| formula | case | theory | remark | result |
|---|---|---|---|---|
| ZnO (P63mc) with I on 2.78% of the O sites (1.2×10²¹ cm⁻³) | periodic array of neutral dopants, at the undoped r2SCAN lattice, no spin-orbit coupling | HSE06 on r2SCAN geometries | this method missed its lab check | band-filling shift of the absorption edge for as many electrons in the rigid bands of the dopant-free host 1.320 eV; m*$_e$,opt of the undoped host in the RBA at matched carrier density 0.447 mₑ; ħω_p (unscreened, undoped host in the RBA, equal electron density) 1.90 eV |
| ZnO (P63mc) with Ge on 1.39% of the Zn sites (5.9×10²⁰ cm⁻³) | periodic array of neutral dopants, at the undoped r2SCAN lattice, no spin-orbit coupling | LAK on r2SCAN geometries | the same calculation in HSE06 missed its lab check | band-filling shift of the absorption edge for as many electrons in the rigid bands of the dopant-free host 1.319 eV; m*$_e$,opt of the undoped host in the RBA at matched carrier density 0.469 mₑ; ħω_p (unscreened, undoped host in the RBA, equal electron density) 1.86 eV |
| InAs (space group F-43m) doped with 5.6×10²⁰ cm⁻³ Be occupying 3.12% of the In sublattice | periodic dopant array, charge state q = 0, cell fixed to the undoped r2SCAN+rVV10 lattice, no SOC | HSE06 on r2SCAN geometries | this method missed its lab check | ΔE$_{BM}$ (pristine host, rigid-band model, equal hole density) 0.387 eV; Drude effective mass for an equal density of holes in the rigid bands of the undoped host 0.450 mₑ; unscreened plasma energy E$_p$ for an equal density of holes in the frozen band structure of the undoped crystal 1.30 eV |
| InAs (F-43m) with Ge on 3.12% of the In sites (5.6×10²⁰ cm⁻³) | periodic array of neutral dopants, at the undoped r2SCAN+rVV10 lattice, no spin-orbit coupling | TASK on r2SCAN geometries | the same calculation in HSE06 missed its lab check | band-filling shift of the absorption edge for as many electrons in the rigid bands of the dopant-free host 1.381 eV; m*$_e$,opt of the undoped host in the RBA at matched carrier density 0.263 mₑ; ħω_p (unscreened, undoped host in the RBA, equal electron density) 1.71 eV |
| ZnO (P63mc) at a doping level of 1.2×10²¹ cm⁻³ (2.78% substitution of Zn by Nb) | periodic array of neutral dopants, at the undoped r2SCAN lattice, site symmetry m, no spin-orbit coupling | HSE06 on r2SCAN geometries | this method missed its lab check; another form is close in energy, and other methods may prefer it | band-filling shift of the absorption edge for as many electrons in the rigid bands of the dopant-free host 1.320 eV; m*$_e$,opt of the undoped host in the RBA at matched carrier density 0.447 mₑ; ħω_p (unscreened, undoped host in the RBA, equal electron density) 1.90 eV |
| ZnO (P63mc) with F on 6.25% of the O sites (2.6×10²¹ cm⁻³) | periodic array of neutral dopants, at the undoped r2SCAN lattice, no spin-orbit coupling | DFT (r2SCAN) | the same calculation in HSE06 missed its lab check | band-filling shift of the absorption edge for as many electrons in the rigid bands of the dopant-free host 1.998 eV; m*$_e$,opt of the undoped host in the RBA at matched carrier density 0.584 mₑ; ħω_p (unscreened, undoped host in the RBA, equal electron density) 2.50 eV |
| InAs (space group F-43m) doped with 6.6×10²⁰ cm⁻³ Te occupying 3.7% of the As sublattice | periodic dopant array, charge state q = 0, cell fixed to the undoped r2SCAN+rVV10 lattice, no SOC | TASK on r2SCAN geometries | the same calculation in HSE06 missed its lab check; the sampled k-points may miss some valleys | optical band gap widening (undoped host, same electron concentration, jellium background) 1.383 eV; optical effective mass m*$_{opt}$ of the dopant-free host with as many extra electrons and a uniform neutralizing background 0.263 mₑ; unscreened Drude plasma energy with the dopants replaced by jellium at the same free-electron density 1.86 eV |
| InAs (F-43m) with Cd on 3.7% of the In sites (6.6×10²⁰ cm⁻³) | periodic array of neutral dopants, at the undoped r2SCAN+rVV10 lattice, no spin-orbit coupling | DFT (r2SCAN) | the same calculation in HSE06 missed its lab check | ΔE$_{BM}$ (pristine host, rigid-band model, equal hole density) 0.431 eV; Drude effective mass for an equal density of holes in the rigid bands of the undoped host 0.478 mₑ; unscreened plasma energy E$_p$ for an equal density of holes in the frozen band structure of the undoped crystal 1.38 eV |
| GaAs (F-43m) with Te on 1.56% of the As sites (3.4×10²⁰ cm⁻³) | periodic array of neutral dopants, at the undoped r2SCAN lattice, no spin-orbit coupling | TASK on r2SCAN geometries | the same calculation in HSE06 missed its lab check | band-filling shift of the absorption edge for as many electrons in the rigid bands of the dopant-free host 0.592 eV; m*$_e$,opt of the undoped host in the RBA at matched carrier density 0.189 mₑ; ħω_p (unscreened, undoped host in the RBA, equal electron density) 1.58 eV |
| InP (space group F-43m) doped with 7.3×10²⁰ cm⁻³ Mg occupying 3.7% of the In sublattice | periodic dopant array, charge state q = 0, cell fixed to the undoped r2SCAN+rVV10 lattice, no SOC | TASK on r2SCAN geometries | the same calculation in HSE06 missed its lab check | ΔE$_{BM}$ (pristine host, rigid-band model, equal hole density) 0.368 eV; Drude effective mass for an equal density of holes in the rigid bands of the undoped host 0.500 mₑ; unscreened plasma energy E$_p$ for an equal density of holes in the frozen band structure of the undoped crystal 1.42 eV |
| β-Ga$_2$O$_3$ (C2/m) with substitutional Br_O at a concentration of 1.6×10²¹ cm⁻³ (2.78% of O sites) | periodic array of neutral dopants, site beside 3 Ga (1 of them tetrahedral), at the undoped r2SCAN lattice, no spin-orbit coupling | TASK on r2SCAN geometries | the same calculation in HSE06 missed its lab check; forms that distort the whole host were lower | band-filling shift of the absorption edge for as many electrons in the rigid bands of the dopant-free host 1.293 eV; m*$_e$,opt of the undoped host in the RBA at matched carrier density 0.492 mₑ; ħω_p (unscreened, undoped host in the RBA, equal electron density) 2.11 eV |
| GaN (P63mc) at a doping level of 1.2×10²¹ cm⁻³ (2.78% substitution of Ga by Sn) | periodic charge-neutral doping, pristine r2SCAN lattice constants, SOC not included | HSE06 on r2SCAN geometries | this method missed its lab check | band-filling shift of the absorption edge for as many electrons in the rigid bands of the dopant-free host 1.528 eV; m*$_e$,opt of the undoped host in the RBA at matched carrier density 0.446 mₑ; ħω_p (unscreened, undoped host in the RBA, equal electron density) 1.94 eV |